RuPaSbAs (space group P4/nmm, No. 129) by r²SCAN → calculated bandgap 0.00 eV
InMnAs (space group P4/nmm, No. 129) by r²SCAN → cell volume per atom 23.7 Å³ per atom
AlTa3C2 MAX phase by GGA-PBE → ρ_calc 12.30 g cm⁻³, ΔE vs. competing phases -13 meV atom⁻¹, atomisation energy per atom 7.84 eV atom⁻¹, D(EF) 0.08 per eV per atom [experiment: density 12.2 g/cm³ (theoretical density from lattice parameters)]
Pd3F8 (space group C2/m, No. 12) by r²SCAN → cell volume per atom 14.2 Å³ per atom
SnSrBa2Se4 (space group P2/m, No. 10) by r2SCAN+rVV10 → ρ_calc 5.11 g cm⁻³, ΔE vs. competing phases 61 meV atom⁻¹, atomisation energy per atom 4.45 eV atom⁻¹
ZrU4SiSb3 (space group P-6c2, No. 188) by GGA-PBE → magnetic moment per atom 0.00 μB/atom
Y4PbRbTe4 (space group R-3m, No. 166) by r²SCAN → formation energy per atom -1.45 eV atom⁻¹
Cr16Co4O39 (space group Pmm2, No. 25) by r2SCAN+U → incompressibility 232 GPa
Pd4EuCa2As4 (space group Pmmm, No. 47) by r²SCAN → formation energy per atom -0.99 eV atom⁻¹
HoKRb2F6 (space group Fm-3m, No. 225) by HSE (remark: 4f levels left out) → calculated bandgap 8.33 eV
terbium arsenide (space group Fm-3m, No. 225) by GGA-PBE → formation energy per atom -1.55 eV atom⁻¹ [experiment: formation enthalpy -75 kcal/mol (NaCl structure)]
K2C2O5 (space group C2) by r²SCAN → ρ_calc 2.26 g cm⁻³, ΔE vs. competing phases -6 meV atom⁻¹, atomisation energy per atom 5.20 eV atom⁻¹
d-type potassium copper fluoride by r²SCAN → formation energy per atom -2.39 eV atom⁻¹
manganese dihydride (space group P41212, No. 92) by r²SCAN → ρ_calc 3.19 g cm⁻³, ΔE vs. competing phases 39 meV atom⁻¹, atomisation energy per atom 2.64 eV atom⁻¹
KF2 (space group I4/mmm, No. 139) by PBE0 → max. atomic moment 0.48 μ_B, saturation magnetic polarisation Js 0.22 T, energy change from FM to the most stable non-FM ordering 0.0 meV per magnetic atom
FeMoO3 (space group Pnma) by r2SCAN+U → ρ_calc 6.08 g cm⁻³, ΔE vs. competing phases 69 meV atom⁻¹